* Mg2MnI6 in P-31m, trigonal, freestanding sheet, layer count 1: LDA ionization potential 6.24 eV
* Ba5Ta4O15 in P-3m1, Ru substituting for Ta (3-fold site), 1 in 4: HSE computed largest eigenvalue gap in the neighborhood of the Fermi level 2.769 eV, computed E_LUMO − E_HOMO 2.769 eV, total spin moment per cell 3 μB, maximum local spin moment 1.577 μB [experiment: undoped Ba5Ta4O15 (hexagonal layered perovskite, P-3m1): optical gap = 3.97 eV (powder, 298 K, UV-vis diffuse reflectance)]
* BaPt4Si4(100) in I4/m, tetragonal, t_film = 16.9 Å: HSE work function 4.13 eV
* RbHg2InTe4 in I222, orthorhombic, neutral point defect Rb_i, 32-atom supercell, referenced to the pure elements: HSE (remark: doubtful: it includes the strain energy of another functional's geometry) ΔE_f -0.47 eV
* CaAg3In(100) in I4mm, tetragonal, t_film = 4.1 Å: GGA-PBEsol work function 3.56 eV
* Zr2RuPd(110) in P4/mmm, tetragonal, t_film = 4.6 Å: GGA-PBEsol surface energy σ 1.62 J m⁻²
* InGaAlSb3(110) in Amm2, orthorhombic, t_film = 8.2 Å: HSE (remark: doubtful: the cells may differ in a second way, such as a distortion that only some of them made, so their differences needn't come from the stated change) work function 4.40 eV
* Pb2Cd2S3Te in Pm, monoclinic, neutral point defect Va_Cd (next to 3 S and 1 Te), supercell size: 32 atoms: r²SCAN computed largest eigenvalue gap in the neighborhood of the Fermi level 1.432 eV, computed E_LUMO − E_HOMO 0.000 eV
* Y2IrSi2(100) in P4/mbm, tetragonal, t_film = 9.7 Å: r²SCAN+SOC work function 3.30 eV
* thortveitite (scandium disilicate), point defect Pb_Sc, 1 in every 6 substituted: r²SCAN a 6.617 Å, length of lattice vector b 8.596 Å, lattice parameter c 4.694 Å, doped-site bond distance d_avg, averaged over the 6 nearest neighbours 2.376 Å, relative change in volume per atom 2.460 %
* HgZnS2(010) in Pna21, orthorhombic, t_film = 11.9 Å: HSE average nearest-neighbor distance 2.359 Å, distance between the top and bottom atomic planes of the slab 10.46 Å, shortest interatomic contact 2.255 Å
* BeZnI4 in C2, monoclinic, point defect Se_I, 1 in every 24 substituted: HSE06+D3 computed largest eigenvalue gap in the neighborhood of the Fermi level 2.306 eV, computed E_LUMO − E_HOMO 1.767 eV, total spin moment per cell 1 μB, maximum local spin moment 0.501 μB
* rhombohedral barium bismuthate, point defect Na_Bi (site 2 of 2), 1 in every 8 substituted: GGA-PBEsol substitutional energy 0.28 eV
* YVN2 in P63/mmc: PBEsol+DMFT largest screened d-shell local moment in the paramagnetic phase 0.097 μB, largest instantaneous d-electron local moment 1.715 μB
* Nb3Ga2C(001) in P4132, cubic, t_film = 5.3 Å: WC work function 3.79 eV
* potassium chromium disulfide (KCrS2) in R3m, rhombohedral, point defect Pt_Cr, 1 in every 7 substituted: r²SCAN a 3.649 Å, lattice parameter c 21.41 Å, doped-site bond distance d_avg, averaged over the 6 nearest neighbours 2.480 Å, relative change in volume per atom 0.456 %
* YPt5As in P4/mmm, tetragonal, neutral point defect Va_Y, 28-atom supercell, referenced to the pure elements: SCAN+rVV10 (remark: doubtful: it includes the strain energy of another functional's geometry) ΔE_f 6.35 eV
* Na2ThF6 in P-31m: r²SCAN-L (remark: doubtful: it includes the strain energy of another functional's geometry) heat of formation -3.65 eV per atom
* ZrSnSe4 in Cmc21, orthorhombic, point defect Hf_Zr, 1 in every 6 substituted: r²SCAN+D3(BJ) a 3.807 Å, length of lattice vector b 15.34 Å, lattice parameter c 10.87 Å, doped-site bond distance d_avg, averaged over the 8 nearest neighbours 2.790 Å, relative change in volume per atom -0.185 %
* Sc3Se in Pnma, orthorhombic, point defect La_Sc (14-fold site), 1 in every 24 substituted: r²SCAN a 6.655 Å, length of lattice vector b 8.805 Å, lattice parameter c 6.036 Å, doped-site bond distance d_avg, averaged over the 2 nearest neighbours 2.965 Å, relative change in volume per atom 1.437 %
* PtCuAg4 in C2/m: EAM (force field) atomic volume 15.6 Å³ per atom
* ScCr2Ga4(101) in I4/mmm, tetragonal, t_film = 3.9 Å: PBEsol+SOC DOS within ~0.2 eV of E_F 0.905 states/eV per atom, maximum local spin moment 0.059 μB, maximum absolute m_orb over all atomic sites 0.001 μB
* Cd5S2Te3 in Imm2, orthorhombic: PET-OMat-S+D3(BJ) (machine-learned potential) lowest q = 0 optical phonon frequency ν_opt (minus sign if imaginary) 24.69 1/cm
* Sr3Cu9Al2 in C2/m, monoclinic, point defect Ni_Cu (4-fold site), 1 in every 18 substituted: HSE substitutional energy 0.03 eV